{"compound": "Mn2Rh2S5", "space_group": "R3m", "method": "r2SCAN+rVV10", "calculated density [g/cm^3]": 5.04, "formation energy with respect to competing phases [meV per atom]": 46, "cohesive energy per atom [eV/atom]": 4.58, "D(EF) [per eV per atom]": 0.13}
{"compound": "TiMo3Sn2", "space_group": "P3m1", "method": "r²SCAN", "V/N [Å^3/atom]": 21.1}
{"compound": "HfZnP", "space_group": "P3", "method": "r2SCAN+rVV10", "net spin moment [μB/atom]": 0.00}
{"compound": "tetragonal FePO4", "space_group": "I41md", "method": "r2SCAN+U", "calculated density [g/cm^3]": 4.63, "experimental value": "FePO4 (phase not stated): density 3.04 g/cm³"}